cadmium mercury zinc telluride CdHgZnTe3, (010) surface slab, ~9 Å thick ({100} of the parent tetragonal lattice), outermost Te replaced by S
functional: PBE
ionisation energy: 5.45 eV

GeSi4 [R3m, no. 160], neutral vacant silicon site (site 3 of 8), in the germanium-rich limit, using a cell of 30 atoms
functional: rev-vdW-DF2
remark: doubtful: it includes the strain energy of another functional's geometry
defect formation energy: 2.40 eV

SiC [I-4m2, no. 119], boron replacing carbon, 6.25% B-doped, under +0.5% (001) epitaxial strain
functional: PBE
lattice parameter along the a axis: 3.112 Å
c-axis lattice parameter: 4.411 Å
average distance from the dopant site to its 4 nearest neighbors: 1.951 Å
relative change in volume per atom: 0.794 %

Cd4S3Se [P3m1, no. 156], neutral selenium-on-sulfur antisite (site 2 of 3), supercell of 32 atoms
functional: PBEsol
average nearest-neighbor outward relaxation at the defect site: 0.079 Å
largest displacement magnitude among host-lattice atoms: 0.104 Å